DFT results

Calculations on B substituting for Si in ZnSiN2 (R3m) (25% B) with mBJ yield a largest atomic spin magnetic moment of 0.298 μ_B. With r²SCAN, we obtain for PbRuSr2O6 (C2/m, No. 12) a largest atomic spin magnetic moment of 1.515 μ_B. Calculations on NiMgKO6I (P312, No. 149) with r²SCAN yield a largest atomic spin magnetic moment of 1.646 μ_B. Calculations on neutral V(Ba) in tetragonal perovskite TiBaO3 (30-atom cell) with rSCAN yield a largest atomic spin magnetic moment of 0.233 μ_B.